According to ωB97M-V//ωB97X-D3(BJ), gaseous BH2(NHtBu) (name: (tert-butylamino)borane) has a change in cation energy upon geometry optimization from the neutral structure of -0.47 eV.
According to ωB97M-V//ωB97X-D3(BJ), gaseous AlMe3(NH3) (name: amminetrimethylaluminium) has a change in cation energy upon geometry optimization from the neutral structure of -0.95 eV.
At the ωB97M-V//ωB97X-D3(BJ) level, gaseous VOCl (name: chlorooxovanadium) shows a change in cation energy upon geometry optimization from the neutral structure of -0.62 eV and an E(anion, optimized) − E(anion, neutral geometry) of -0.14 eV.
According to ωB97M-V//ωB97X-D3(BJ), gaseous Bi(NMe2)3 (name: tris(dimethylamido)bismuth) has a change in cation energy upon geometry optimization from the neutral structure of -0.48 eV.
At the ωB97M-V//ωB97X-D3(BJ) level, gaseous TaMeCl2 (name: dichloro(methyl)tantalum) (remark: a ground state's spin is unsure) shows a change in cation energy upon geometry optimization from the neutral structure of -0.34 eV and an E(anion, optimized) − E(anion, neutral geometry) of -0.09 eV.
At the ωB97M-V//ωB97X-D3(BJ) level, gaseous MoOClI (name: chloroiodooxomolybdenum) (remark: spin-contaminated) shows a change in cation energy upon geometry optimization from the neutral structure of -0.21 eV.
At the ωB97M-V//ωB97X-D3(BJ) level, gaseous HfO (name: hafnium monoxide) shows a change in cation energy upon geometry optimization from the neutral structure of -0.04 eV and an E(anion, optimized) − E(anion, neutral geometry) of -0.06 eV.
At the ωB97M-V//ωB97X-D3(BJ) level, gaseous WCl2Br (name: bromodichlorotungsten) (remark: a ground state's spin is unsure) shows a change in cation energy upon geometry optimization from the neutral structure of -0.28 eV.
At the ωB97M-V//ωB97X-D3(BJ) level, gaseous Ta(vinyl)F4 (name: tetrafluoro(vinyl)tantalum) shows a change in cation energy upon geometry optimization from the neutral structure of -1.25 eV and an E(anion, optimized) − E(anion, neutral geometry) of -0.54 eV.
At the ωB97M-V//ωB97X-D3(BJ) level, gaseous CoCp(C2H4)2 (name: (cyclopentadienyl)bis(ethylene)cobalt) shows a change in cation energy upon geometry optimization from the neutral structure of -0.51 eV.
According to ωB97M-V//ωB97X-D3(BJ), gaseous Ta(SiCl3)Cl4 (name: tetrachloro(trichlorosilyl)tantalum) has an E(cation, rearranged minimum) − E(cation, neutral geometry) of -1.49 eV and an anion energy change on relaxation from the neutral geometry (with rearrangement) of -0.67 eV.
At the ωB97M-V//ωB97X-D3(BJ) level, gaseous Co(iPr-amd) (name: (N,N'-diisopropylacetamidinato)cobalt) shows a change in cation energy upon geometry optimization from the neutral structure of -0.25 eV.
At the ωB97M-V//ωB97X-D3(BJ) level, gaseous RuBr2(CO) (name: dibromo(carbonyl)ruthenium) (remark: a ground state's spin is unsure) shows a change in cation energy upon geometry optimization from the neutral structure of -0.27 eV.
According to ωB97M-V//ωB97X-D3(BJ), gaseous MoI5 (name: molybdenum pentaiodide) (remark: a ground state's spin is unsure) has an E(cation, rearranged minimum) − E(cation, neutral geometry) of -0.23 eV.
According to ωB97M-V//ωB97X-D3(BJ), gaseous ReO(OH) (name: hydroxooxorhenium) has a change in cation energy upon geometry optimization from the neutral structure of -0.07 eV and an E(anion, optimized) − E(anion, neutral geometry) of -0.20 eV.
At the ωB97M-V//ωB97X-D3(BJ) level, gaseous c-C3H6 (name: cyclopropane) shows a change in cation energy upon geometry optimization from the neutral structure of -1.06 eV.